Calculated properties

an amorphous oxide with a metal composition of In:Ga:Zn = 3:1:2 (defect-free) was studied in r2SCAN ΔSCF (remark: such values missed their lab check; a learned potential made the glass), where its change in the mean binding-energy difference O 1s less Ga 2p (relative to crystalline β-Ga2O3, mean over 7 quenched samples) equals -0.39 eV, its change in the mean binding-energy difference O 1s less Ga 2p (relative to crystalline β-Ga2O3, lowest of 7 quenched samples) equals -0.47 eV, its change in the mean binding-energy difference O 1s less Ga 2p (relative to crystalline β-Ga2O3, highest of 7 quenched samples) equals -0.30 eV, its 1 × standard deviation of the change in the average binding-energy difference, O 1s minus Ga 2p, over 7 melt-quenched models equals 0.06 eV, its change in the mean binding-energy difference O 1s less In 3d (relative to crystalline In2O3, mean over 7 quenched samples) equals 0.02 eV and its change in the mean binding-energy difference O 1s less In 3d (relative to crystalline In2O3, lowest of 7 quenched samples) equals -0.05 eV.
an amorphous oxide with a metal composition of In:Ga:Zn = 4:2:3 (defect-free) was studied in LAK ΔSCF on r2SCAN geometries (remark: such values missed their lab check; a learned potential made the glass), where its change in the mean binding-energy difference O 1s less Ga 2p (relative to crystalline β-Ga2O3, mean over 6 quenched samples) equals -0.29 eV, its change in the mean binding-energy difference O 1s less Ga 2p (relative to crystalline β-Ga2O3, lowest of 6 quenched samples) equals -0.35 eV, its change in the mean binding-energy difference O 1s less Ga 2p (relative to crystalline β-Ga2O3, highest of 6 quenched samples) equals -0.19 eV, its 1 × standard deviation of the change in the average binding-energy difference, O 1s minus Ga 2p, over 6 melt-quenched models equals 0.07 eV, its change in the mean binding-energy difference O 1s less In 3d (relative to crystalline In2O3, mean over 6 quenched samples) equals 0.08 eV and its change in the mean binding-energy difference O 1s less In 3d (relative to crystalline In2O3, lowest of 6 quenched samples) equals -0.04 eV.
Within LAK ΔSCF on r2SCAN geometries, an amorphous oxide with a metal composition of In:Ga:Zn = 4:1:1 (defect-free) (remark: such values missed their lab check; a learned potential made the glass) is found to have a change in the mean binding-energy difference O 1s less Ga 2p (relative to crystalline β-Ga2O3, mean over 4 quenched samples) of -0.41 eV, a change in the mean binding-energy difference O 1s less Ga 2p (relative to crystalline β-Ga2O3, lowest of 4 quenched samples) of -0.51 eV, a change in the mean binding-energy difference O 1s less Ga 2p (relative to crystalline β-Ga2O3, highest of 4 quenched samples) of -0.27 eV, a 1 × standard deviation of the change in the average binding-energy difference, O 1s minus Ga 2p, over 4 melt-quenched models of 0.1 eV, a change in the mean binding-energy difference O 1s less In 3d (relative to crystalline In2O3, mean over 4 quenched samples) of 0.02 eV and a change in the mean binding-energy difference O 1s less In 3d (relative to crystalline In2O3, lowest of 4 quenched samples) of -0.07 eV.
an amorphous oxide with a metal composition of In:Ga:Zn = 1:3:6 (defect-free) was studied in HSE06 ΔSCF on r2SCAN geometries (remark: such values missed their lab check; a learned potential made the glass), where its change in the mean binding-energy difference O 1s less Ga 2p (relative to crystalline β-Ga2O3, mean over 4 quenched samples) equals -0.22 eV, its change in the mean binding-energy difference O 1s less Ga 2p (relative to crystalline β-Ga2O3, lowest of 4 quenched samples) equals -0.27 eV, its change in the mean binding-energy difference O 1s less Ga 2p (relative to crystalline β-Ga2O3, highest of 4 quenched samples) equals -0.17 eV, its 1 × standard deviation of the change in the average binding-energy difference, O 1s minus Ga 2p, over 4 melt-quenched models equals 0.05 eV, its change in the mean binding-energy difference O 1s less In 3d (relative to crystalline In2O3, mean over 4 quenched samples) equals 0.18 eV and its change in the mean binding-energy difference O 1s less In 3d (relative to crystalline In2O3, lowest of 4 quenched samples) equals 0.01 eV.
an amorphous oxide with a metal composition of In:Ga:Zn = 5:1:3 (defect-free) was studied in HSE06 ΔSCF on r2SCAN geometries (remark: such values missed their lab check; a learned potential made the glass), where its change in the mean binding-energy difference O 1s less Ga 2p (relative to crystalline β-Ga2O3, mean over 4 quenched samples) equals -0.42 eV, its change in the mean binding-energy difference O 1s less Ga 2p (relative to crystalline β-Ga2O3, lowest of 4 quenched samples) equals -0.62 eV, its change in the mean binding-energy difference O 1s less Ga 2p (relative to crystalline β-Ga2O3, highest of 4 quenched samples) equals -0.25 eV, its 1 × standard deviation of the change in the average binding-energy difference, O 1s minus Ga 2p, over 4 melt-quenched models equals 0.15 eV, its change in the mean binding-energy difference O 1s less In 3d (relative to crystalline In2O3, mean over 4 quenched samples) equals -0.02 eV and its change in the mean binding-energy difference O 1s less In 3d (relative to crystalline In2O3, lowest of 4 quenched samples) equals -0.09 eV.